Calculated properties

TiRhPtAu (I-4m2) by r²SCAN => lightness (L*) 81, CIE a* 2, CIELAB b* -6, C* value in CIELAB color space 6
AuNiSc2C (P4/mmm, No. 123) by r²SCAN => compression modulus 140 GPa
Zr2Sb (C2/m, No. 12) by r²SCAN => average Zr Bader charge 0.92 e, average Sb Bader charge -1.85 e
BiIn2Y (P4/mmm, No. 123) by r²SCAN+rVV10 => reflectivity for light of wavelength 450 nm 65 %, reflectivity for light of wavelength 550 nm 69 %, reflectivity for light of wavelength 633 nm 71 %, reflectivity for light of wavelength 650 nm 71 %